First-principles data

We ran r2SCAN+rVV10//rev-vdW-DF2 on the reaction CH3C(CH)CHC(CH3)CH2O* → CH3C(C)CHC(CH3)CH2O* + H* on Ru(10-11) (remark: not checked against measurements) and found that its reaction energy at infinite separation of the adsorbed species is -0.56 eV.

When He on an interstitial site at the 1/2⟨111⟩ dislocation of screw character in wolfram (W) in Im-3m (slip vector 1/2⟨111⟩, line sense along ⟨111⟩, one defect per 8.2 Å of dislocation length) is calculated with RPBE on PBEsol geometries (remark: the same calculation in r2SCAN missed its lab check), the binding energy to the dislocation (positive = attractive) is 1.36 eV.

When Ir2 supported on Si(100)-2×1 saturated with OH and H (one of each per dimer, all OH on the same side of the row) (lowest-energy configuration found, surface reaction allowed) is calculated with r2SCAN+rVV10 (remark: an atom lies within the surface; it reacts with the surface, and a lower structure may well be missing), the minimum intra-cluster Ir-Ir bond length is 2.93 Å, the shortest bond length to surface Si is 2.26 Å, the cluster net spin magnetic moment from Hirshfeld analysis is 0.0 μ_B and the cluster/support interaction energy with the isolated cluster kept at its adsorbed geometry (positive for attraction) is 10.68 eV.

When interstitial oxygen in amorphous indium gallium zinc oxide (In:Ga:Zn = 1:3:6) (at a site where it rests at charge 0 as a peroxide ion, with O bonded to Ga at 1.95 Å, Zn at 2.00 Å, Zn at 2.23 Å, and O bonded to In at 2.31 Å, In at 2.36 Å) is calculated with DD-PBE0 (remark: a learned potential made the glass; not checked against measurements, and a related check on crystals missed; a single hole may be bound too weakly; one site in one model; includes a lasting rearrangement of the glass), the charge-state transition level (−1/−2) under the CBM is 2.11 eV and the charge-state transition level (−1/−2) referenced to the VBM is 1.55 eV.

We ran transition-state theory on HSE06-D3(BJ)//r2SCAN+rVV10 on the reaction W(CO)6 → W(CO)5* + CO at a full inhibitor layer of (dimethylamino)trimethylsilane (bound by SiMe3(NMe2) + H* → SiC3H9* + C2H7N; 2.7 per nm²) on a-Al2O3 slab with 7.2 surface OH per nm² (at a gas pressure of 10 Pa, in a 1.11 nm² simulation cell) (remark: not checked against measurements; one patch of a glass that a learned potential made; the slab has a lower form; with estimated vibrations) and found that its Arrhenius activation energy of the reaction from the adsorbed state at 250 °C is 3.14 eV, its log10 of the rate constant from the adsorbed state in s⁻¹ at 250 °C is -18.1, its log10 of the rate constant of the reverse reaction in s⁻¹ at 250 °C is 9.6 and its log10 γ (γ = reaction probability per collision) at 250 °C is -28.7.

When the reaction NH2* + H* → NH3(g) (recombinative desorption) at two neighbouring top atoms (Ga-NH2 and Ga-H) on otherwise H-terminated GaN(0001) under +3.0% in-plane strain (three-quarters of the surface atoms H-terminated, A = 1.11 nm² per cell) is calculated with r2SCAN+rVV10, the ZPE correction to the barrier is -0.04 eV and the zero-point correction to ΔE_rxn, to the separated products is 0.01 eV.

We ran transition-state theory on HSE06-D3(BJ)//r2SCAN+rVV10 (no better than guessing on published processes) on the initial uptake of tetrakis(ethylmethylamido)hafnium with no inhibitor on natively oxidized Cu (modeled by Cu2O(100), 5.6 μ-OH/nm²) vs amorphous SiO2 (4.1 OH/nm²) (p_precursor = 10 Pa) (remark: r2SCAN+rVV10 missed its lab check on sticking probabilities; first steps on ideal surfaces, not a film's selectivity; one patch of a glass that a learned potential made; the slab has a lower form; this approach missed its lab check on selectivity; uptake on SiO2 may be too high; uptake on oxidised Cu may be too high) and found that its base-10 logarithm of the oxidized-Cu-to-SiO2 uptake rate ratio at 150 °C is 0.0, its base-10 logarithm of the oxidized-Cu-to-SiO2 uptake rate ratio at 250 °C is 0.0 and its base-10 logarithm of the oxidized-Cu-to-SiO2 uptake rate ratio at 350 °C is 0.0.

When antiperovskite Sc3AlC (at the r2SCAN equilibrium geometry) is calculated with r2SCAN + Boltzmann transport with a constant mean free path (remark: this method missed its lab check; its Fermi surface is small, so slight doping could change this greatly), the apparent Hall density at T = 295 K based on the magnitude of the average RH is 0.0624 ×10²² cm⁻³ and the μH/λ at 295 K (mean free path λ in nm) is 6.10 cm² V⁻¹ s⁻¹.

We ran r2SCAN on an interstitial titanium atom (Ti_{i}) in β-trisilicon tetranitride in P6_3/m (M_tot = 2 μ_B at q = 0, M_tot = 1 μ_B at q = -1, metastable state at q = -1) (remark: one charge is never the lowest (negative U); such barriers missed their lab check, and real ones can be far lower) and found that its classical barrier for electron capture at charge state 0 (configuration-coordinate diagram) is 0.02 eV and its non-radiative electron-capture barrier by Marcus theory, starting from charge state 0 is 0.02 eV.

We ran rev-vdW-DF2 on the elementary step CH3C* → CH3* + C* on Al3Ta(110) with Al termination (remark: this method missed its lab check) and found that its energy barrier for the surface reaction from the adsorbed initial state is 1.97 eV.

We ran RPBE-D3//r2SCAN+rVV10 on NH3* on bixbyite Y2O3(111) fluorinated with 3.1 bridging F per nm² (coverage 0.52 × 10¹⁴ cm⁻², molecular state) (remark: not checked against measurements) and found that its binding energy to the surface (negative if bound) is -0.96 eV.

When Ru at the coincidence interface of Ir(111) with Ti-terminated TiN(111) (one solute atom per 1.02 nm², matched at 16:13 surface cells, rotated by 13.9°, TiN strained by 0.8% and 0.8%) is calculated with RPBE (remark: the same calculation in r2SCAN missed its lab check; an idealized interface, with no sites tried inside the TiN; the conductor would break within itself first), the Rice-Wang change in cleavage work per impurity atom (negative when embrittling), impurity left on the TiN side of the cleaved interface is 0.20 eV.